Calculations on Cs<sub>2</sub>Cu<sub>3</sub>PuCl<sub>12</sub> (C2/m, No. 12) with r2SCAN+U+rVV10 yield a mean energy of the filled plutonium 5f states measured from the valence band edge of -1.09 eV, a Cl 3p PDOS per atom integrated over occupied states of 5.5 and a mean energy of the filled chlorine 3p states measured from the valence band edge of -1.96 eV. Calculations on Na<sub>2</sub>MgPaTe<sub>4</sub> (P2/m, No. 10) with r2SCAN+rVV10 yield a mean energy of the filled tellurium 5p states measured from the valence band edge of -2.39 eV. Calculations on Cs<sub>9</sub>GaO<sub>4</sub> (I4/mcm, No. 140) with r2SCAN+rVV10 yield a mean energy of the filled oxygen 2p states measured from the valence band edge of -2.98 eV. With r²SCAN, we obtain for KLi3Np2S6 (C2/m) a mean energy of the filled sulfur 3p states measured from the valence band edge of -2.06 eV. With r²SCAN, we obtain for CeYZn<sub>2</sub>As<sub>2</sub>O<sub>2</sub> (P4mm, No. 99) a mean energy of the filled oxygen 2p states measured from the valence band edge of -5.01 eV. With r2SCAN+rVV10, we obtain for Cs<sub>5</sub>PbS<sub>4</sub> (Pmmn, No. 59) a mean energy of the filled sulfur 3p states measured from the valence band edge of -1.78 eV. With r²SCAN, we obtain for CsHg(CO<sub>3</sub>)<sub>2</sub> (C2/c, No. 15) a mean energy of the filled oxygen 2p states measured from the valence band edge of -3.30 eV. Calculations on FeNpBr6 (P-31m) with r2SCAN+U+rVV10 yield a mean energy of the filled bromine 4p states measured from the valence band edge of -1.95 eV.